Calculated properties

RbCs₃TeSSe₄ [Cm] by MS0 -> mixing energy relative to Rb₄TeSSe₄ and Cs₄TeSSe₄ in the Cm structure 7.673 meV per atom